Calculated properties

A Mg substitutional on Na (Mg(Na)) in NaBH₄ [P4₂/nmc, no. 137] was studied in hybrid DFT (HSE06) (remark: further charges may be stable), where its trap level Et − Ev (+/−) equals 6.03 eV and its trap depth Ec − Et (+/−) equals 1.59 eV.

A Sb substitutional on Se (Sb(Se)) in Ba₂P₂Se₆ [P2₁/c, no. 14] (Wyck. 4e, frac. coords [0.33, 0.52, 0.26]) was studied in hybrid DFT (HSE06), where its trap level Et − Ev (0/−) equals 1.35 eV and its trap depth Ec − Et (0/−) equals 1.78 eV.

Within hybrid DFT (HSE06), a Zn substitutional on Cu (Zn(Cu)) in Cu₂WO₄ [P1̄, no. 2] (atomic position 2i: 0.22, 0.7, 0.4) is found to have a trap level Et − Ev (+/0) of 1.58 eV, a trap depth Ec − Et (+/0) of 0.75 eV, a trap level Et − Ev (0/−) of 2.32 eV and a trap depth Ec − Et (0/−) of 0.01 eV.

A C substitutional on P (C(P)) in HgIn₄P₄S [R3m, no. 160] (Wyckoff position 3a (0, 0, 0.25)) was studied in DD-RSH-CAM (remark: further charges may be stable), where its trap level Et − Ev (+/−) equals 0.05 eV and its trap depth Ec − Et (+/−) equals 1.18 eV.